Calculated properties

Formula	Symmetry	Case	Method	Result
SrO2	I4/mmm	K substitutional on Sr	the study of a defect (r2SCAN, against HSE06's band edges)	defect's formation energy in mid-gap, under the growth that favours it -0.78 eV
ZnHg2Se3	Cc	interstitial Al atom	the study of a defect (r2SCAN+rVV10, against HSE06's band edges)	defect's formation energy in mid-gap, under the growth that favours it 0.59 eV; interstitial's formation energy in mid-gap, from its element -1.24 eV
Mg3BN3	P4/mmm	P substitutional on N	the study of a defect (r2SCAN, against HSE06's band edges)	defect's formation energy in mid-gap, under the growth that favours it 2.63 eV; defect's formation energy in mid-gap on its cheapest site, under the growth that favours it 2.63 eV
Ti3HfO8	P2/c	Ru substitutional on Ti	the study of a defect (r2SCAN, against HSE06's band edges)	defect's formation energy in mid-gap, under the growth that favours it 0.60 eV; defect's formation energy in mid-gap on its cheapest site, under the growth that favours it 0.55 eV
Sn2ZnO5	Cmcm	Rh substitutional on Sn	the study of a defect (r2SCAN, against HSE06's band edges)	defect's formation energy in mid-gap, under the growth that favours it 0.82 eV; defect's formation energy in mid-gap on its cheapest site, under the growth that favours it 0.82 eV
Ag2CuPS4	I-4	interstitial H	the study of a defect (r2SCAN, against HSE06's band edges)	defect's formation energy in mid-gap, under the growth that favours it 1.65 eV
ZnCdSi2As4	I-4	Li substitutional on Zn	the study of a defect (r2SCAN, against HSE06's band edges)	defect's formation energy in mid-gap, under the growth that favours it -0.06 eV; defect's formation energy in mid-gap on its cheapest site, under the growth that favours it -0.06 eV
ZrSiO4	I41/amd	interstitial F atom	the study of a defect (r2SCAN, against HSE06's band edges, with one trapped carrier's self-interaction removed)	defect's formation energy in mid-gap, under the growth that favours it 2.70 eV; mid-gap cost of interstitial F from its element -0.04 eV
PdGeS3	C2/m	Cr on Ge's site	the study of a defect (r2SCAN+rVV10, against HSE06's band edges)	defect's formation energy in mid-gap, under the growth that favours it 1.40 eV
AlS	R3m	interstitial Br atom	the study of a defect (r2SCAN+rVV10, against HSE06's band edges)	defect's formation energy in mid-gap, under the growth that favours it 1.05 eV; interstitial's formation energy in mid-gap, from its element -0.64 eV
Al4SiC4	P63mc	interstitial P	the study of a defect (r2SCAN, against HSE06's band edges)	defect's formation energy in mid-gap, under the growth that favours it 5.50 eV; interstitial's formation energy in mid-gap, from its element 4.40 eV
TeSeO4	Ima2	Co substitutional on Te	the study of a defect (r2SCAN, against HSE06's band edges)	defect's formation energy in mid-gap, under the growth that favours it 0.57 eV; defect's formation energy in mid-gap on its cheapest site, under the growth that favours it 0.56 eV
Zr3O3N2	Cmcm	Ti substitutional on Zr	the study of a defect (r2SCAN, against HSE06's band edges)	defect's formation energy in mid-gap, under the growth that favours it 1.13 eV
YTa3N6	P21/m	interstitial Ag	the study of a defect (r2SCAN, against HSE06's band edges)	defect's formation energy in mid-gap, under the growth that favours it 5.04 eV; interstitial's formation energy in mid-gap, from its element 5.04 eV
Cu3Ag3P2S8	P1	vacancy on the Cu sublattice	the study of a defect (r2SCAN, against HSE06's band edges)	defect's formation energy in mid-gap, under the growth that favours it -0.65 eV
K2ThTe3	C2/m	I on Te's site	the study of a defect (r2SCAN, against HSE06's band edges, with one trapped carrier's self-interaction removed)	defect's formation energy in mid-gap, under the growth that favours it -0.07 eV